DFT (r2SCAN) gives LaThTaO6 (space group P321) a theoretical density of 8.06 g/cm3 and a cohesive energy (E_coh) of 7.54 eV/atom.
r²SCAN+rVV10 predicts that MoTeO₅ (space group P2₁, monoclinic) has a theoretical density of 4.92 g/cm3, a decomposition energy (negative if stable) of 23 meV per atom and a cohesive energy (E_coh) of 4.91 eV/atom.